Calculated properties

With rev-vdW-DF2, we obtain for the band of the wag of CH2 bonded to C and N (mixed with the umbrella of CH3 bonded to C; 5 modes per cell) at the reacting site after the step Si-H* + Hf(NEt2)4 → Si-Hf(NEt2)3* + HNEt2 on Si(100)-(2×1), with one H on each dimer atom (1.2 nm² cell) (remark: not checked against measurements; the product may have lower forms) an IR band intensity per simulation cell (electric field along the surface normal) of 3.8 km/mol.